First-principles data

The (100) surface plane of Al6P3As2Sb (space group C2) (18.0 Å thick film) was studied in GGA-PBEsol, where its ionization energy equals 5.28 eV.
Within r²SCAN, a sheet of SnGeS2Se2 (space group Pm) (2 layers) (remark: doubtful) is found to have an ionization energy of 6.42 eV.
Within GGA-PBEsol, a (001) film of Sc2InN3 (about 10 Å thick ({110} on the underlying cubic axes)) is found to have an ionization energy of 3.81 eV.
A nanosheet of Ti2N2ClBr (space group Pmm2) (1-layer) was studied in LDA (remark: doubtful), where its ionization energy equals 6.17 eV.
Within r2SCAN+D3(BJ), a nanosheet of WMoS2Se2 (space group Cm) (3-layer) is found to have an ionization energy of 5.26 eV.
Within LDA, a nanosheet of AsSbCl3I3 (space group P3) (1-layer) (remark: doubtful) is found to have an ionization energy of 6.98 eV.
The (001) surface of β-TaNO (space group P21/c) (10.3 Å film) was studied in PBE0@PBE, where its ionization energy equals 8.03 eV.
The (0001) surface plane of GaAlO3 (space group R-3) (8.9 Å thick film) was studied in PBE+D3, where its ionization energy equals 6.62 eV.